DFT results

Ba2EuPtO6 in Fm-3m / r2SCAN / sizes of spin moments (with spin-orbit coupling, Eu) 5.85 μB / sizes of spin moments (with spin-orbit coupling, Pt) 0.26 μB / net spin moment (with spin-orbit coupling) 5.21 μB per formula unit
Na3Mg2WO6 in C2/m / r2SCAN+U / sizes of spin moments (with spin-orbit coupling, W) 0.42 μB
Cs2Ac2IrO7 in R-3c / r2SCAN / sizes of spin moments (with spin-orbit coupling, Ir) 1.11 μB
K4Pu3ZrTe8 in R-3m / r2SCAN+rVV10 / sizes of spin moments (with spin-orbit coupling, Pu) 4.90 μB / sizes of spin moments (with spin-orbit coupling, Zr) 0.30 μB / net spin moment (with spin-orbit coupling) 15.57 μB per formula unit
Mn3Te2Se4 in P3m1 / r2SCAN+rVV10 / sizes of spin moments (with spin-orbit coupling, Mn) 3.46 μB / sizes of spin moments (with spin-orbit coupling, Te) 0.21 μB / sizes of spin moments (with spin-orbit coupling, Se) 0.16 μB / net spin moment (with spin-orbit coupling) 9.40 μB per formula unit
YbMn2 in Ama2 / r2SCAN / sizes of spin moments (with spin-orbit coupling, Mn) 3.95 μB
Hf3Co2Ru in P4/mmm / r2SCAN / sizes of spin moments (with spin-orbit coupling, Hf) 0.12 μB / sizes of spin moments (with spin-orbit coupling, Co) 1.46 μB / net spin moment (with spin-orbit coupling) 1.98 μB per formula unit
Ni2Rh5Ir2 in P-1 / r2SCAN / sizes of spin moments (with spin-orbit coupling, Ni) 0.65 μB / sizes of spin moments (with spin-orbit coupling, Rh) 0.23 μB / net spin moment (with spin-orbit coupling) 2.53 μB per formula unit
Hf2Co2Ir2InGa in P-4m2 / r2SCAN / sizes of spin moments (with spin-orbit coupling, Co) 1.52 μB
KLiOsBr6 in P-31c / r2SCAN+rVV10 / sizes of spin moments (with spin-orbit coupling, Os) 1.14 μB / net spin moment (with spin-orbit coupling) 1.84 μB per formula unit
Ra2LuMoO6 in Immm / r2SCAN+U / sizes of spin moments (with spin-orbit coupling, Mo) 0.55 μB
MnAs2Te4 in C2/m / r2SCAN+rVV10 / sizes of spin moments (with spin-orbit coupling, Mn) 4.33 μB
Y2CoAu in P4/mmm / r2SCAN / sizes of spin moments (with spin-orbit coupling, Y) 0.15 μB / sizes of spin moments (with spin-orbit coupling, Co) 1.59 μB
Sc3Ni8Au in R3m / r2SCAN / sizes of spin moments (with spin-orbit coupling, Ni) 0.20 μB / net spin moment (with spin-orbit coupling) 1.18 μB per formula unit
Mg3ZrAu4 in P4/mmm / r2SCAN / sizes of spin moments (with spin-orbit coupling, Zr) 0.46 μB
La6ReO12 in R-3 / r2SCAN / sizes of spin moments (with spin-orbit coupling, Re) 0.40 μB / net spin moment (with spin-orbit coupling) 0.88 μB per formula unit